Simulation summary

formula	case	method	remark	result
porous OSG (SiCOH) with CH3/Si = 2/3 (Si27C18O45H54 cell)	reaction Si-CH3 + HCl → Si-Cl + CH4 of one molecule with one Si-CH3 bond, product configuration for scission of one 1.83 Å bond selected as typical, originally with 3 O and 1 C on the attacked Si and 3 H and 1 Si on the outgoing C, whose other bonds lay at 110°, 111° and 111° to it	r2SCAN+rVV10	the glass is a bond-switching model	Bader charge of the attacked Si 3.20 e; Bader charge of the molecule's Cl -0.76 e
amorphous SiC:H with a hydrogen content of 42 at.% (simulation cell Si40C44H60)	reaction Si-H + H2 → Si-H + H2 of one molecule with one Si-H bond, at one 1.48 Å bond picked as typical, with the attacked Si bonded to H at 1.48, C at 1.84, C at 1.88 and C at 1.95 Å, and the leaving H to 1 Si, before the molecule comes	r2SCAN+rVV10	the glass is a bond-switching model	Bader charge of the attacked Si 2.71 e; Bader charge of the leaving H -0.67 e
hydrogenated amorphous silicon carbonitride (SiCN:H) with 39% H (modelled as Si36N22C28H54)	reaction Si-C + HCl → Si-Cl + H-C of one molecule with one Si-C bond, at one 1.92 Å bond picked for a low transition state, with the attacked Si bonded to 2 N and 2 C, and the leaving C to 1 H and 3 Si at angles of 93°, 102° and 146° to the bond, in the product	r2SCAN+rVV10	the glass is a bond-switching model	Bader charge of the attacked Si 2.90 e; Bader charge of the leaving C -1.38 e; Bader charge of the molecule's Cl -0.76 e; Bader charge of the transferred H 0.00 e
hydrogenated silicon-rich silicon nitride (SRN, a-SiN:H, H atomic fraction 13%) represented by Si52N56H16	reaction Si-N + NH3 → Si-NH2 + H-N of one molecule with one Si-N bond, at one 1.75 Å bond picked for a low transition state, with the attacked Si bonded to 3 N and 1 Si, and the leaving N to 1 H and 2 Si at angles of 109° and 123° to the bond, in the product	r2SCAN+rVV10	the glass is a bond-switching model; the attacked bond doesn't fully break	Bader charge of the attacked Si 2.64 e; Bader charge of the leaving N -1.67 e; Bader charge of the molecule's N -1.58 e; Bader charge of the transferred H 0.44 e
organosilicate glass (SiCOH) with CH3/Si = 1 (Si22C22O33H66 model)	reaction Si-O + H2 → Si-H + H-O of one molecule with one Si-O bond, reactant complex at a single typical site: bond length 1.64 Å, Si under attack with 2 O and 2 C neighbors, departing O with 2 Si neighbors and a bond angle of 149°	r2SCAN+rVV10	the glass is a bond-switching model	Bader charge of the attacked Si 3.04 e; Bader charge of the leaving O -1.65 e; Bader charge of the molecule's attacking H 0.02 e; Bader charge of the transferred H -0.02 e
densified glassy SiO2	reaction Si-O + HF → Si-F + H-O of one molecule with one Si-O bond, at the top of the reaction barrier for one typical 1.63 Å bond, first shell of attacked Si: 4 O, of departing O: 2 Si, starting angle at O 148°	r2SCAN+rVV10	the glass is a bond-switching model	Bader charge of the attacked Si 3.26 e; Bader charge of the leaving O -1.56 e; Bader charge of the molecule's F -0.80 e; Bader charge of the transferred H 0.68 e
hydrogenated amorphous silicon carbonitride (SiCN:H) with 21% H (modelled as Si46N32C26H28)	reaction Si-N + H2O → Si-OH + H-N of one molecule with one Si-N bond, at one 1.79 Å bond picked as typical, with the attacked Si bonded to 4 N, and the leaving N to 3 Si at angles of 115° and 124° to the bond, before the molecule comes	r2SCAN+rVV10	the glass is a bond-switching model	Bader charge of the attacked Si 3.02 e; Bader charge of the leaving N -2.30 e
silicon oxycarbide (amorphous, 9 at% C, 0 at% H, model formula Si42C10O64)	reaction Si-C + H2O → Si-OH + H-C of one molecule with one Si-C bond, at one 1.89 Å bond picked as typical, with the attacked Si bonded to 2 O and 2 C, and the leaving C to 4 Si at angles of 84°, 103° and 112° to the bond, before the molecule comes	r2SCAN+rVV10	the glass is a bond-switching model	Bader charge of the attacked Si 3.01 e; Bader charge of the leaving C -2.68 e
HfSiO4 glass	reaction Si-O + H2O → Si-OH + H-O of one molecule with one Si-O bond, precursor state, intact molecule beside a representative 1.62 Å bond in a 133° Si–O–Si bridge, target Si bound to 4 O, departing O to 2 Si	r2SCAN+rVV10	a learned potential made the glass	Bader charge of the attacked Si 3.25 e; Bader charge of the leaving O -1.63 e; Bader charge of the molecule's O -1.25 e; Bader charge of the transferred H 0.64 e
SiO2 glass with six Si atoms per OH group (represented by Si36O75H6)	reaction Si-OH + H2O → Si-OH + H2O of one molecule with one Si-OH bond, at one 1.62 Å bond picked as typical, with the attacked Si bonded to 4 O, and the leaving O to 1 H and 1 Si at an angle of 118° to the bond, in the product	r2SCAN+rVV10	the glass is a bond-switching model	Bader charge of the attacked Si 3.26 e; Bader charge of the molecule's O -1.46 e
amorphous Si3N4	reaction Si-N + HF → Si-F + H-N of one molecule with one Si-N bond, at one 1.74 Å bond picked as typical, with the attacked Si bonded to 4 N, and the leaving N to 3 Si at angles of 93° and 145° to the bond, in the product	r2SCAN+rVV10	a learned potential made the glass; the molecule splits at another bond first; the attacked bond doesn't fully break	Bader charge of the attacked Si 3.09 e; Bader charge of the leaving N -2.03 e; Bader charge of the molecule's F -0.90 e; Bader charge of the transferred H 0.46 e
OSG (SiCOH) with one methyl group per three Si atoms (modeled as Si30C10O55H30)	reaction Si-CH3 + NH3 → Si-NH2 + CH4 of one molecule with one Si-CH3 bond, product configuration for scission of one 1.83 Å bond selected as typical, originally with 3 O and 1 C on the attacked Si and 3 H and 1 Si on the outgoing C, whose other bonds lay at 110°, 111° and 111° to it	r2SCAN+rVV10	the glass is a bond-switching model	Bader charge of the attacked Si 3.23 e; Bader charge of the molecule's N -1.66 e